{"formula": "Ra2Sr2SiGe", "sg": "P-4m2, No. 115", "xc": "PET-MAD-S 1.6 (machine-learned potential)", "lowest ω_opt(Γ) (< 0 if imaginary) [cm^-1]": 44.39}
{"formula": "Hf3Pt", "sg": "Cmcm, No. 63", "xc": "PET-OMat-S (machine-learned potential)", "lowest ω_opt(Γ) (< 0 if imaginary) [cm^-1]": 51.57}
{"formula": "GeSi4C5", "sg": "P3m1", "xc": "GFN1-xTB (tight binding)", "lowest ω_opt(Γ) (< 0 if imaginary) [cm^-1]": 117.0}
{"formula": "Fe5CoNi4", "sg": "Cmmm, No. 65", "xc": "EAM (force field)", "lowest ω_opt(Γ) (< 0 if imaginary) [cm^-1]": 119.4}
{"formula": "LaFe2Sn", "sg": "P6_3/mmc, No. 194", "xc": "MACE-MPA-0 (machine-learned potential)", "lowest ω_opt(Γ) (< 0 if imaginary) [cm^-1]": 46.74}
{"formula": "Ti5Ta", "sg": "P-62m, No. 189", "xc": "PET-OMAD-S (machine-learned potential)", "lowest ω_opt(Γ) (< 0 if imaginary) [cm^-1]": 111.8}
{"formula": "IrNi4Ag", "sg": "P3m1, No. 156", "xc": "MACE-MPA-0 (machine-learned potential)", "lowest ω_opt(Γ) (< 0 if imaginary) [cm^-1]": 48.88}
{"formula": "Mo5Al2C3", "sg": "R-3m", "xc": "PET-OMat-S (machine-learned potential)", "lowest ω_opt(Γ) (< 0 if imaginary) [cm^-1]": 63.10}
{"formula": "β-InSe", "case": "+2% biaxial strain in the (0001) plane, other dimensions held", "xc": "SevenNet-l3i5+D3(BJ) (machine-learned potential)", "lowest ω_opt(Γ) (< 0 if imaginary) [cm^-1]": 15.54}
{"formula": "Cs2CaPb2Te4", "sg": "C2/m, No. 12", "xc": "PET-OMat-S (machine-learned potential)", "lowest ω_opt(Γ) (< 0 if imaginary) [cm^-1]": 26.32}
{"formula": "MnWC2", "sg": "P6_3/mmc, No. 194", "xc": "SevenNet-0 (machine-learned potential)", "lowest ω_opt(Γ) (< 0 if imaginary) [cm^-1]": 68.95}
{"formula": "ZnAl5", "sg": "Cmmm, No. 65", "xc": "SevenNet-0 (machine-learned potential)", "lowest ω_opt(Γ) (< 0 if imaginary) [cm^-1]": 91.36}
{"formula": "In2SnF4", "sg": "I4/mmm, No. 139", "xc": "LDA", "lowest ω_opt(Γ) (< 0 if imaginary) [cm^-1]": 59.71}
{"formula": "Rb2NbO3F", "sg": "I4mm, No. 107", "xc": "PBEsol", "lowest ω_opt(Γ) (< 0 if imaginary) [cm^-1]": -39.42, "orientationally averaged electronic relative permittivity ε_r,∞": 3.857, "mean long-wavelength refractive index": 1.964, "birefringence Δn (n_e − n_o)": -0.353}
{"formula": "LiAgSn2Te2F2", "sg": "P-4m2, No. 115", "xc": "PBEsol", "lowest ω_opt(Γ) (< 0 if imaginary) [cm^-1]": -64.32}
{"formula": "Cs2K2HgSb2", "sg": "R-3m, No. 166", "xc": "PET-MAD-S 1.6 (machine-learned potential)", "lowest ω_opt(Γ) (< 0 if imaginary) [cm^-1]": 15.94}
{"formula": "C5H10N2O6", "sg": "P21", "case": "at 6 GPa", "xc": "rVV10", "remark": "doubtful: the cell isn't fully relaxed", "lowest ω_opt(Γ) (< 0 if imaginary) [cm^-1]": 78.04}
{"formula": "Au2HgSiSSe3", "sg": "Cm", "xc": "PET-MAD-S 1.6 (machine-learned potential)", "lowest ω_opt(Γ) (< 0 if imaginary) [cm^-1]": 21.82}
{"formula": "RhNi5Cu4", "sg": "P4/mmm, No. 123", "xc": "PET-OMat-S (machine-learned potential)", "lowest ω_opt(Γ) (< 0 if imaginary) [cm^-1]": 61.88}
{"formula": "BaCuSF", "sg": "P4/nmm, No. 129", "xc": "PBEsol", "lowest ω_opt(Γ) (< 0 if imaginary) [cm^-1]": 54.44, "orientationally averaged electronic relative permittivity ε_r,∞": 5.791, "mean long-wavelength refractive index": 2.406}
{"formula": "Pd2NiSn", "sg": "P4/mmm, No. 123", "xc": "PBEsol", "lowest ω_opt(Γ) (< 0 if imaginary) [cm^-1]": 114.9}
{"formula": "Zr5Zn", "sg": "P4/mmm", "xc": "MACE-MPA-0 (machine-learned potential)", "lowest ω_opt(Γ) (< 0 if imaginary) [cm^-1]": 66.93}
{"formula": "AgNaIn2S4", "sg": "I-42m, No. 121", "xc": "PET-OMat-S (machine-learned potential)", "lowest ω_opt(Γ) (< 0 if imaginary) [cm^-1]": 45.12}
{"formula": "GeSb2S4", "sg": "I-4m2, No. 119", "xc": "MACE-MPA-0 (machine-learned potential)", "lowest ω_opt(Γ) (< 0 if imaginary) [cm^-1]": -174.1}
{"formula": "Tl2SnF6", "sg": "Fm-3m, No. 225", "xc": "SevenNet-l3i5 (machine-learned potential)", "lowest ω_opt(Γ) (< 0 if imaginary) [cm^-1]": -44.71}
{"formula": "GePb11", "sg": "P31m, No. 157", "xc": "PET-OMAD-S (machine-learned potential)", "lowest ω_opt(Γ) (< 0 if imaginary) [cm^-1]": 12.03}
{"formula": "Sc2Ni3", "sg": "Cmce, No. 64", "xc": "SevenNet-0 (machine-learned potential)", "lowest ω_opt(Γ) (< 0 if imaginary) [cm^-1]": -70.76}
{"formula": "K2TaNbO6", "sg": "Cm, No. 8", "xc": "PBEsol", "lowest ω_opt(Γ) (< 0 if imaginary) [cm^-1]": 78.08, "orientationally averaged electronic relative permittivity ε_r,∞": 5.515, "mean long-wavelength refractive index": 2.348, "observed": "KTa0.5Nb0.5O3 (alloy): refractive index 2.275 (film, at 488 nm)"}
{"formula": "La2Cu2S5", "sg": "P4_2/m, No. 84", "xc": "PBEsol", "lowest ω_opt(Γ) (< 0 if imaginary) [cm^-1]": 61.83}
{"formula": "SnGe2O6", "sg": "P-31m, No. 162", "xc": "MACE-MPA-0 (machine-learned potential)", "lowest ω_opt(Γ) (< 0 if imaginary) [cm^-1]": 158.6}
{"formula": "Hf5C4O", "sg": "R-3m, No. 166", "xc": "PBEsol", "lowest ω_opt(Γ) (< 0 if imaginary) [cm^-1]": 65.99}
{"formula": "Zr6C2N", "sg": "P-31m, No. 162", "xc": "PBEsol", "lowest ω_opt(Γ) (< 0 if imaginary) [cm^-1]": 158.2}